{"formula": "Hf(0001)/HfC(110)", "xc": "r2SCAN+rVV10", "interface separation energy [J m⁻²]": 4.72, "work of adhesion (capped at twice the metal surface energy) [J m⁻²]": 4.33, "equilibrium wetting angle θeq [°]": 0}
{"formula": "cubic GaAs(100)/tetragonal InGaP2(001) [zincblende (100)] junction, fit 4", "xc": "r2SCAN+rVV10", "work of separation per unit interface area [J m⁻²]": 2.51}
{"formula": "wurtzite-derived Zn2PN3(100)/trigonal AlPO4(10-10) junction", "xc": "r2SCAN+rVV10", "work of separation per unit area [J m⁻²]": 0.76, "interfacial dipole energy [eV]": -0.91}
{"formula": "cubic Sc2O3(110)/SiO2(100) (I-42d) junction", "xc": "r2SCAN+rVV10", "work of separation per unit area [J m⁻²]": 1.32, "interfacial dipole energy [eV]": -2.58}